Computed values

Calculations on Mg$_2$MnIBr$_5$ [#8] (ferromagnetic (110) planes stacked antiferromagnetically) with MS0 yield a magnetic moment per atom of 0.00 μB per atom.
With HSE06, we obtain for NdMgPO [#166] (biaxial ε$_∥$ = +1.6%, (11$\bar{2}$0) plane) a magnetic moment per atom of 0.75 μB per atom.
Calculations on manganese tetraboride [#58] (uniaxial [001] strain of -1.5%) with PBEsol yield a magnetic moment per atom of 0.10 μB per atom.
With HSE06, we obtain for CoFeBi$_2$O$_8$ [#65] (remark: doubtful: the run may have ended in a false, metastable or unconverged electronic or spin state) a magnetic moment per atom of 0.41 μB per atom.
Calculations on Hf$_2$Mn$_3$Co [#166] with GAM yield a magnetic moment per atom of 0.98 μB per atom.
With PBEsol+SOC, we obtain for PrScOS$_2$ [#129] a magnetic moment per atom of 0.34 μB per atom.
With OFR2, we obtain for MnFe$_{11}$Ir$_4$ [#221] a magnetic moment per atom of 2.21 μB per atom.
With r2SCAN+rVV10, we obtain for CoFe [Pnma] a magnetic moment per atom of 2.30 μB per atom. Experimentally, CoFe (CsCl type (B2), Pm-3m) has a saturation moment per atom of 2.35 μB (atomically ordered).
Calculations on FeBi$_2$O$_6$ [#58] (pressurized to 10 GPa) with r2SCAN yield a magnetic moment per atom of 0.15 μB per atom.
With PBEsol, we obtain for Fe$_3$PdTe$_8$ [#12] a magnetic moment per atom of 0.19 μB per atom.
Calculations on Fe$_2$Mn$_3$Pt$_2$Ni [#25] (biaxial ε$_∥$ = -1.5%, (001) plane) with r2SCAN yield a magnetic moment per atom of 2.13 μB per atom.
With r2SCAN, we obtain for Fe$_2$Co [#164] (biaxial ε$_∥$ = -2.4%, (0001) plane) a magnetic moment per atom of 2.43 μB per atom.